HSE06 run on tetragonal Al₄Co₂NbTa (space group P-4m2) finished: calculated band gap Eg = 0.00 eV
r2SCAN run on tetragonal LaSb (space group P4/mmm) finished: volumetric mass density = 7.099 g/cm^3, mean nearest-neighbour distance = 3.437 Å, unit-cell parameter a = 4.205 Å, c-axis lattice parameter = 3.448 Å, minimum distance from La to any other atom = 3.437 Å
PET-OMAD-S (machine-learned potential) run on monoclinic Ge₆Si₅C₃ (space group Cm) (remark: without LO-TO splitting) finished: highest phonon wavenumber at q = 0 (without LO–TO splitting) = 705 cm-1
WC run on rhombohedral ordered Si₂.₅Ge₁.₅C (space group R3m) finished: density of states within about 0.2 eV of the Fermi energy = 0.129 states/eV per atom
PBEsol run on monoclinic Al₄BaO₇ (space group C2/c), uniaxial strain ε = +1.2% along [001] (remark: doubtful) finished: directionally averaged hole effective mass (harmonic mean) = 1.801 m₀
PBEsol run on triclinic HgZn₅S₆ (space group P1), in the unit cell of Zn₅HgSe₆ finished: strong-absorption edge at α = 10 × 10⁴ cm⁻¹ = 2.746 eV, reflectivity R(λ = 589 nm) = 23.50 %, refractive index n (λ = 589 nm) = 2.856, extinction coefficient k at 589 nm = 0.256, refractive index n (λ = 193 nm) = 1.993, extinction coefficient k at 193 nm = 1.992
PET-MAD-S 1.6+D3(BJ) (machine-learned potential) run on rhombohedral VIn₃O₇ (space group R3m), +2% isotropic strain within the (0001) plane finished: strain energy = 2.579 meV/atom, direction-averaged in-plane stress σip (positive for tension) = 1.449 GPa
PET-MAD-S 1.6 (machine-learned potential) run on monoclinic Ti₂WGe₂Si₄ (space group C2/m) finished: Voigt–Reuss–Hill shear modulus = 100.6 GPa, E_Hill = 242.2 GPa, Poisson's ratio (Voigt–Reuss–Hill average) = 0.203, polycrystalline longitudinal sound velocity = 6.256 km s⁻¹, transverse sound velocity vt of the polycrystalline aggregate = 3.819 km s⁻¹, ΘD (elastic) = 516.5 K
PBEsol run on cubic CrUBa₂O₆ (space group Fm-3m) finished: ΘD (elastic) = 432.4 K
HSE06 run on thortveitite-type In₂Ge₂O₇ finished: calculated band gap Eg = 3.83 eV; vs observed: band gap = 4.43 eV
PET-OMAD-S (machine-learned potential) run on MgAuSb (space group F-43m), +1% biaxial strain in the (001) plane finished: strain energy = 0.923 meV/atom, direction-averaged in-plane stress σip (positive for tension) = 0.672 GPa
rev-vdW-DF2 run on trigonal VTi₂SSe₅ (space group P3m1), in the unit cell of Hf₂VSSe₅ finished: calculated band gap Eg = 0.00 eV